Simulation summary

Q: What does LC-ωPBE-D3(BJ)/SMD//B3LYP-D4 with no outer waters and a literature proton hydration energy give for [Si(C$_2$O$_4$)$_2$(H$_2$O)$_2$] = [Si(C$_2$O$_4$)$_2$(OH)(H$_2$O)]⁻ + H⁺ in aqueous solution (ligand, in any protonation state: oxalate) (remark: the same calculation in ωB97M-V/SMD missed its lab check; the method's mean absolute error on like measurements is 4.1 log units)?
A: The pKa at 25 °C is -8.0.

Q: What does r2SCAN+rVV10 give for an O atom (in C4H8O; bonded to C, and to Si of the surface; accepting an H bond from O) of reacted butanal (inserted into a surface Si-O bond) on a-SiO$_2$ (4.1 OH/nm²) (coverage 0.69 per nm²) (remark: one small patch, and a learned potential made the glass; the surface is metastable, as it has a lower form; other products may be lower)?
A: The bond length O-C is 1.43 Å, the bond length O-Si (to the surface) is 1.63 Å, the hydrogen-bond length from H to its acceptor (accepted from O) is 1.90 Å and the height above the adsorbate-free surface's top heavy atom is -0.9 Å.

Q: What does transition-state theory on rev-vdW-DF2//r2SCAN+rVV10 give for 3-hexyne adsorbed on native copper oxide modeled as Cu$_2$O(100) with 5.6 bridging OH nm⁻² (1.43 nm² cell, gas at 10 Pa) (remark: not checked against measurements)?
A: The log10 of the equilibrium fractional coverage by the intact molecule, ignoring reactions (250 °C) is -7.2.

Q: What does RPBE//rev-vdW-DF2 give for the reaction 3 MoBr4(g) + 1/2 Si2Cl6(g) + 15/2 H2(g) → Mo3Si(s) + 12 HBr(g) + 3 HCl(g) (remark: this method missed its lab check, putting depositions too far uphill)?
A: The electronic reaction energy is 3.89 eV, the reaction free energy with each gas at 1 bar (200 °C) is 1.23 eV, the reaction free energy with each gas at 1 bar (300 °C) is 0.70 eV and the reaction free energy with each gas at 1 bar (400 °C) is 0.20 eV.